formula; space group; system; theory; remark; result
CGaMnV; P3̄m1; -; HSE12; -; "mean density of states in a window of roughly ±0.4 eV centred on E_F 0.295 states/eV per atom; spin polarization near the Fermi level 24.02 %; maximum spin magnetic moment on a single atom 3.141 Bohr magnetons"
Ba₂Pd₆SbSn; C2/m; neutral Pd vacancy defect (site 1 of 2), 30-site supercell; HSE06; -; mean density of states in a window of roughly ±0.4 eV centred on E_F 0.331 states/eV per atom
HfOSc₃; Cm; -; HSE06; -; mean density of states in a window of roughly ±0.4 eV centred on E_F 0.693 states/eV per atom
Mn6FePt; P4/mmm; Cu substituting for Mn (next to 2 Fe, 8 Mn and 2 Pt), 1 in 24; PBEsol; doubtful: the cells may be in different spin or electronic states, so their differences needn't come from the stated change; "mean density of states in a window of roughly ±0.4 eV centred on E_F 1.036 states/eV per atom; spin polarization near the Fermi level 6.49 %; net spin magnetization integrated over the cell 9.962 Bohr magnetons; maximum spin magnetic moment on a single atom 2.291 Bohr magnetons"
Ca₂InZn₇; P4̄m2; Ni incorporated on the Zn sublattice (site 3 of 5), 7.14% Ni substitution; HSE06; -; mean density of states in a window of roughly ±0.4 eV centred on E_F 0.400 states/eV per atom
La₄SbSi₂; I4̄2d; -; mBEEF; -; mean density of states in a window of roughly ±0.4 eV centred on E_F 0.717 states/eV per atom
Co₂CrFe; P4/mmm; neutral Cr vacancy defect, 32-site supercell; PBEsol; doubtful; "mean density of states in a window of roughly ±0.4 eV centred on E_F 1.135 states/eV per atom; spin polarization near the Fermi level -26.98 %; net spin magnetization integrated over the cell 13.85 Bohr magnetons; maximum spin magnetic moment on a single atom 2.049 Bohr magnetons"
TaCuGa2; P4/mmm; Hf substituting for Ta, 1 in 8; r²SCAN+SOC; -; mean density of states in a window of roughly ±0.4 eV centred on E_F 0.214 states/eV per atom
Pd₉TeY₂; P4/mmm; Sc incorporated on the Y sublattice, 1-in-4 replacement; PBEsol; -; mean density of states in a window of roughly ±0.4 eV centred on E_F 0.542 states/eV per atom
N₂Zr₃; Immm; neutral Zr vacancy defect (site 1 of 2), 35-site supercell; r2SCAN; -; mean density of states in a window of roughly ±0.4 eV centred on E_F 0.430 states/eV per atom
Ga₃InSb₄; Pm3̄m; -; r2SCAN; -; mean density of states in a window of roughly ±0.4 eV centred on E_F 0.533 states/eV per atom
Rb2CoS2; Ibam; P substituting for S, 25% P; optB88-vdW; not the ground state; "mean density of states in a window of roughly ±0.4 eV centred on E_F 0.559 states/eV per atom; spin polarization near the Fermi level -4.09 %; net spin magnetization integrated over the cell 2.956 Bohr magnetons; maximum spin magnetic moment on a single atom 1.028 Bohr magnetons"